{"formula": "clean Ru(0001) surface", "case": "reaction [C6H5N]H* + Hf(NEtMe)4 → [C6H5N]Hf(NEtMe)3* + HNEtMe (Hf(NEtMe)4 = tetrakis(ethylmethylamido)hafnium) at a full inhibitor layer of aniline (bound by aniline → C6H6N* + ½ H2; 1.9 per nm²), 1.57 nm² supercell", "xc": "rev-vdW-DF2//r2SCAN+rVV10", "remark": "not checked against measurements", "transition-state energy (relative to the separated reactants) [eV]": -0.33, "activation barrier (from the adsorbed state) [eV]": 0.68, "reaction energy (from the separated reactants to the adsorbed products) [eV]": -1.28, "reaction energy (from the separated reactants to the separated products) [eV]": -0.70}
{"formula": "4H-SiC", "case": "vacancy-As pair (v(C)–As(Si)), 4H polytype, charge +2, spin 1/2, on the hexagonal site of C and the hexagonal site of Si, about C3v symmetry, nucleus: Si with 4 C at 1.88 to 1.91 Å, 6.16 Å from the atom with the most spin, mean of 3 alike", "xc": "PBEsol on HSE06 geometries", "net spin on the atom (in its Voronoi cell) [electrons]": 0.008}